Computed values

Q: What does DD-PBE0 on HSE06 geometries give for Ge on Al's site next to Li on Al's site in wurtzite AlN in P63mc (charge +1, spin 1, about C1 symmetry, nucleus: Al with 4 N at 1.87 to 1.89 Å, 1.89 Å from the atom with the most spin, mean of 2 alike) (remark: the ground state is unsure; the isotropic part lacks core polarization)?
A: The isotropic component of the aluminum-27 hyperfine interaction is -13.3 MHz and the b(²⁷Al) = (A∥ − A_iso)/2 is 0.61 MHz.

Q: What does HSE06 give for the Pt interstitial in sapphire (Al2O3) (charge +1, spin 1/2, about C1 symmetry, nucleus: Al with 4 O at 1.75 to 1.95 Å and 1 Pt at 2.19 Å, 2.19 Å from the atom with the most spin) (remark: the isotropic part lacks core polarization)?
A: The isotropic component of the aluminum-27 hyperfine interaction is -35.5 MHz and the b(²⁷Al) = (A∥ − A_iso)/2 is -0.71 MHz.